At the r²SCAN level, NbV3Mo2 [P4/mmm] shows an absorption of a small sphere in water (400 to 700 nm) of 10 μm²/μm³ and an absorption of a small sphere in water (700 to 1350 nm) of 4.0 μm²/μm³.
At the r²SCAN level, MgCu2Si2 [I4/mmm] shows a mean interband ε2 from 800 to 2500 nm of 17.
At the r2SCAN+U level, Cs2CeGe2O6 [R-3m] shows an electrons per atom (filled shells, Ge 4s) of 0.8, a band centre from the valence band top (filled shells, Ge 4s) of -7.04 eV, an electrons per atom (filled shells, Ge 4p) of 1.4, a band centre from the valence band top (filled shells, Ge 4p) of -3.86 eV, an electrons per atom (filled shells, O 2p) of 4.9 and a band centre from the valence band top (filled shells, O 2p) of -2.31 eV.
At the r2SCAN+U level, Gd3Fe4AmO12 [Pm] shows a site moments (Am) of -5.36 μB.
According to r²SCAN, ε-tricobalt nitride has an electrons per atom (filled shells, Co 3d) of 7.7, a band centre from the Fermi level (filled shells, Co 3d) of -2.60 eV, an electrons per atom (filled shells, N 2p) of 4.3 and a band centre from the Fermi level (filled shells, N 2p) of -7.51 eV.
According to r²SCAN, ScMg2Pd [F-43m] has an electrons per atom (filled shells, Sc 3d) of 2.1, a band centre from the Fermi level (filled shells, Sc 3d) of -1.49 eV, an electrons per atom (filled shells, Pd 4d) of 9.4 and a band centre from the Fermi level (filled shells, Pd 4d) of -3.19 eV.
At the r²SCAN level, ZrTa3C4 [Pm-3m] shows a mean Bader charge (Zr) of 1.98 e, a mean Bader charge (Ta) of 2.00 e and a mean Bader charge (C) of -2.00 e.
According to r2SCAN+rVV10, Ba4As2P [I-42d] has a formation energy of -1.29 eV per atom.